[r2SCAN meta-GGA] Ta [Im-3m], jump of one solute Hf atom into a neighboring Ta vacancy, 2.86 Å jump with fractional vector 0.5, 0.5, 0.5 (remark: not checked against measurements): energy barrier = 0.59 eV